{"formula": "NpIr2P2", "sg": "P4/nmm, No. 129", "xc": "r2SCAN", "states at the Fermi level per eV per atom of its element (Np 6d)": 0.24, "states at the Fermi level per eV per atom of its element (Np 5f)": 0.71, "states at the Fermi level per eV per atom of its element (Ir 5d)": 0.16, "states at the Fermi level per eV per atom of its element (P 3p)": 0.099}
{"formula": "BSeF", "sg": "P3m1, No. 156", "xc": "HSE06", "computed band gap [eV]": 4.05}